Task: estimate the HSE06-D3(BJ)//r²SCAN+rVV10 result for the etch step (*O)2SiF2 + H2S(g) → (*O)SiF2(SH) + *OH (H2S breaking the Si-O back bond; once the site has reacted with 1 HF) on α-cristobalite SiO2(101) slab terminated by 4.9 single Si–OH groups per nm² of surface (1.63 nm² cell) (remark: not checked against measurements).
Answer: ΔE_ads prior to reaction (< 0 when bound) -0.51 eV, relative energy of the product (separated reactants = 0) 0.40 eV and reaction energy from separated reactants to product at the most favorable site found 0.23 eV

Q: What does HSE06-D3(BJ)//r²SCAN+rVV10 with a CCSD(T) cluster correction give for the reaction SiCl4(g) + H* → SiCl3* + HCl(g) (exchange with a surface group; the two bonds swap partners) at a surface Si atom on Si(111):H (1.15 nm² cell) (remark: not checked against measurements)?
A: The ΔE_ads of the pre-reaction complex (negative when bound) is -0.39 eV, the E(separated products) − E(separated reactants) is 0.38 eV, the reaction energy ΔE from non-interacting reactants to adsorbed products, desorption not included is 0.19 eV and the E_des of the gas-phase product is 0.20 eV.

Task: estimate the HSE06-D3(BJ)//r²SCAN+rVV10 result for the reaction AsH3(g) → AsH2* + H* (dissociative adsorption; AsH2 goes to the Ge atom and H to the Sn atom) at neighbouring atoms of two dimers in one row (bare Ge and bare Sn) on clean Ge(001)-2×1 (2.56 nm² cell) (remark: not checked against measurements; the adsorbed state is at another site).
Answer: adsorption energy of the reactant before it reacts (negative values mean binding) -1.02 eV

Q: What does ωB97M-V//r²SCAN+rVV10 with a CCSD(T) cluster correction give for the etch step (*Ge)2Ge(OH)2 + H2O(g) → (*Ge)Ge(OH)3 + *GeH (H2O breaking the Ge-Ge back bond; once the site has reacted with 1 H2O) on Si0.5Ge0.5(100)(2×1) with one H per dimer atom (1.22 nm² cell) (remark: not checked against measurements; one random arrangement of the alloy)?
A: The ΔE_ads before reaction (negative if bound) is -0.47 eV and the energy of reaction, separated reactants to product is 0.18 eV.

Task: estimate the RPBE//r²SCAN+rVV10 result for the reaction AlCH3(g) + NH2* → NH(AlH(CH3))* (insertion in a surface bond) at a surface Ga atom on otherwise H-covered GaN(0001) (H on three top atoms in four, a neighbouring Ga bears H, 1.05 nm² cell) (remark: not checked against measurements; the surface rearranged as it relaxed).
Answer: adsorption energy of the reactant before it reacts (negative values mean binding) -3.01 eV and product energy referenced to the separated reactants -2.59 eV

Task: estimate the HSE06-D3(BJ)//r²SCAN+rVV10 result for the etch step HCl(g) → Cl (on 1 Al) + H (on 1 O) (HCl splitting its H-Cl bond, starting over Al and O) on bare amorphous Al2O3 (1.11 nm² cell) (remark: not checked against measurements; one patch of a glass that a learned potential made).
Answer: ΔE_ads prior to reaction (< 0 when bound) -0.60 eV and relative energy of the product (separated reactants = 0) -2.39 eV

Q: What does r²SCAN+rVV10 give for the etch step (*N)Si(OH)3 + H2O(g) → *NH + Si(OH)4(g) (H2O breaking the last Si-N back bond; once the site has reacted with 2 H2O) on Si3N4 (amorphous, surface NH2: 4.3 nm⁻², surface NH: 4.3 nm⁻²) (at the Si that starts bonded to O at 1.62, O at 1.64, O at 1.64 and N at 1.75 Å, whose 1.75 Å bond breaks, 1.16 nm² cell) (remark: not checked against measurements; one patch of a glass that a learned potential made; one site of one small amorphous model; the surface is metastable, as it has a lower form)?
A: The ΔE_ads prior to reaction (< 0 when bound) is -0.51 eV.

Q: What does r²SCAN+rVV10 give for the etch step F2(g) → F (on 1 O) + F (on 1 Ti) (F2 breaking its F-F bond) on adsorbate-free rutile-type TiO2(110) (1.15 nm² cell) (remark: not checked against measurements; sensitive to the slab's thickness)?
A: The ΔE_ads before reaction (negative if bound) is -0.31 eV and the energy of reaction, separated reactants to product is -2.72 eV.